r2SCAN+rVV10 gives a Si atom (bonded to N and 3 C) of intact adsorbed SiMe3(NMe2) on fluorinated monoclinic HfO2(-111) with a surface F density of 18.3 × 10¹⁴ cm⁻² (adsorption density 0.76 nm⁻²) (remark: the surface is metastable, as it has a lower form; a bond of the surface opens) an interatomic distance between bonded Si and N atoms of 1.85 angstrom, an interatomic distance between bonded Si and C atoms of 1.86 angstrom and a height relative to the topmost heavy atom of the surface before adsorption of 3.1 angstrom.
r2SCAN+rVV10 gives a Si atom (bonded to N and 3 C) of intact adsorbed SiMe3(NMe2) on Mo(110) (clean surface) (adsorption density 0.89 nm⁻²) (remark: at best metastable, as a reacted form is lower) an interatomic distance between bonded Si and N atoms of 1.82 angstrom, a minimum Si–C bond length of 1.86 angstrom, a max. Si-C bond distance of 1.88 angstrom and a height relative to the topmost heavy atom of the surface before adsorption of 3.5 angstrom.
r2SCAN+rVV10 predicts that a Si atom (bonded to N and 3 C) of intact adsorbed SiMe3(NMe2) on clean, distorted cubic TaN(100) surface (adsorption density 0.65 nm⁻²) (remark: the thin slab distorts; the surface is metastable, as it has a lower form; at best metastable, as a reacted form is lower) has an interatomic distance between bonded Si and N atoms of 1.82 angstrom, a minimum Si–C bond length of 1.87 angstrom, a max. Si-C bond distance of 1.88 angstrom and a height relative to the topmost heavy atom of the surface before adsorption of 2.7 angstrom.
r2SCAN+rVV10 predicts that a Si atom (bonded to N and 3 C; one of 2 alike) of intact adsorbed SiMe3(NHSiMe3) on bare Rh(111) (coverage 1.01 per nm²) (remark: at best metastable, as a reacted form is lower) has an interatomic distance between bonded Si and N atoms of 1.74 angstrom, an interatomic distance between bonded Si and C atoms of 1.87 angstrom and a height relative to the topmost heavy atom of the surface before adsorption of 4.0 angstrom.